Calculated properties

Formula  Space group  Case  Method  Remark  Result
W$_2$NiAl$_3$  R-3m, No. 166  -  MS-B86bl  -  DOS within ~0.2 eV of E$_F$ 0.410 states/eV per atom
Ti$_2$NbV$_2$Fe  C2/m, No. 12  -1.5% biaxial strain in the (100) plane  GGA-PBEsol  -  volume per atom 14 Å^3/atom
In$_2$Al$_5$As$_4$P$_3$  R3m, No. 160  -1% biaxial strain in the (0001) plane  r²SCAN  -  lattice constant a 3.995 Å; c-axis length 69.78 Å; density 3.910 g/cm^3; mean distance to the closest neighbouring atom 2.437 Å; smallest first-neighbour distance of indium 2.500 Å; maximum first-shell bond length around indium 2.560 Å
TiV$_2$C$_2$  C2/m, No. 12  -  vdW-DF-cx  -  DOS within ~0.4 eV of E$_F$ 0.446 states/eV per atom
ScZn$_2$SbO$_6$  R3, No. 146  +3.6% uniaxial strain along [0001]  r²SCAN  -  static relative permittivity 20
RhPtZnSn  Pmmm, No. 47  -  HSE  doubtful  average electron speed at the Fermi level 10.90 10⁵ m/s
Cd2Mg2S3Se  Pmm2  -  LDA  -  average electronic part of the relative permittivity 5.395; n$_{avg}$ (long-wavelength limit, mean over directions) 2.323
ReOs  Pmma  -  LDA  -  volume per atom 14 Å^3/atom
Zr$_4$AlSn  I422, No. 97  -  PET-OMat-S (machine-learned potential)  -  B$_0$ 102 GPa
Sc$_2$InO  R-3m, No. 166  -  SevenNet-0 (machine-learned potential)  doubtful: it relaxed to a cell whose proportions differ from the given one's by over 8%  arithmetic mean of the Voigt and Reuss shear moduli 26.94 GPa; E$_{VRH}$ 74.56 GPa; elastic stiffness c11 137.3 GPa; elastic stiffness c12 92.71 GPa; elastic stiffness c13 92.84 GPa; elastic stiffness c33 129.1 GPa
YNi3Cu2  P6/mmm  -0.75% biaxial strain in the (0001) plane  HSE  -  lowest optical-branch frequency at the BZ center (negative for an imaginary mode) 41.98 1/cm
MoPt2-type WPt$_2$  -  at 12 GPa  AM05  -  DOS within ~0.2 eV of E$_F$ 0.521 states/eV per atom; average electron speed at the Fermi level 5.993 10⁵ m/s
CaPdRuSi$_2$  I-4m2, No. 119  -  r²SCAN  -  lowest optical-branch frequency at the BZ center (negative for an imaginary mode) 162.0 1/cm
MgZr3  I4/mmm  -  MS-B86bl  -  DOS within ~0.2 eV of E$_F$ 0.802 states/eV per atom; average electron speed at the Fermi level 2.470 10⁵ m/s
In$_3$AsS$_2$  Immm, No. 71  -  r²SCAN  -  lowest optical-branch frequency at the BZ center (negative for an imaginary mode) 51.36 1/cm
CaPd$_3$B  P4mm, No. 99  -  r²SCAN  -  DOS within ~0.2 eV of E$_F$ 0.340 states/eV per atom
chromium diarsenide (CrAs$_2$)  C2/m, No. 12  +3% uniaxial strain along [001]  PET-OMat-S (machine-learned potential)  -  lowest optical-branch frequency at the BZ center (negative for an imaginary mode) 111.4 1/cm
Ag$_3$Pd  Pm-3m, No. 221  -  vdW-DF3-opt1  without LO-TO splitting  highest Γ-point phonon frequency 188 1/cm
HfSnO4  Cmmm  at 9 GPa  N12-SX  -  computed minimum direct band gap 4.694 eV
NbZr$_2$TiN$_4$  Pmm2, No. 25  -  vdW-DF2  doubtful: it includes the strain energy of another functional's geometry  E$_f$ -1.6 eV atom⁻¹
Rb$_2$InBr$_5$  P4/mmm, No. 123  -  SOGGA11  doubtful  hole effective mass m$_h$* harmonically averaged over directions 2.482 mₑ
Ga$_2$CS  I-42d, No. 122  on the lattice of Al2CS  WC  -  computed energy gap 1.6 eV
NaIBr2  R-3m  -  GGA-PBEsol  -  lowest optical-branch frequency at the BZ center (negative for an imaginary mode) 54.38 1/cm
Ba$_3$Zr$_2$PbO$_9$  P-3m1, No. 164  -2.25% biaxial strain in the (0001) plane  r²SCAN  without LO-TO splitting  highest Γ-point phonon frequency 808 1/cm